strontium monosilicide(100) surface (space group Cmcm, no. 63) (9.4 Å thick) was studied in DFT-PBE (remark: doubtful: it includes the strain energy of another functional's geometry), where its surface energy per unit area equals 0.9 J m-2.
Within AM05, cubic indium arsenide(110) surface (space group F-43m, no. 216) (17.2 Å thick) is found to have an electron affinity of 4.4 eV. As measured, the (110) surface of InAs (F-43m) has an electron affinity of 4.9 eV (single crystal, (110) face, photoelectric threshold minus gap).
Within PET-OMat-S (machine-learned potential), Ca3S2Se(11-20) surface (space group P-6m2, no. 187) (6.0 Å thick) is found to have a surface energy per unit area of 0.8 J m-2.
Within DFT-PBEsol, the (010) surface of WMo (space group Cmme) (4.4 Å film) is found to have a mean density of states in a window of roughly ±0.2 eV centred on E_F of 0.980 states/eV per atom.